DFT results

| formula | space group | system | functional | result |
|---|---|---|---|---|
| strontium orthogermanate (Sr2GeO4) | #11 | at 4 GPa | G0W0+BSE | binding energy of the lowest zero-momentum exciton 0.800 eV; lowest optically allowed excitonic transition energy 5.471 eV; n_BSE(589 nm) 1.814 |
| S4Te3Zn7 | #160 | - | HSE | calculated lowest direct band-gap energy E_dir 1.144 eV; hole effective mass (harmonic mean over directions) 0.323 mₑ |